Computed values

Within DFT (LDA), CsNaSnF6 (space group P3m1) is found to have a formation enthalpy of -2.8 eV atom⁻¹.

A two-dimensional crystal of TiSnSSe3 (+1% uniaxial strain along a shortest lattice vector) was studied in DFT-r2SCAN, where its in-plane strain perpendicular to the loading direction equals -0.298 %.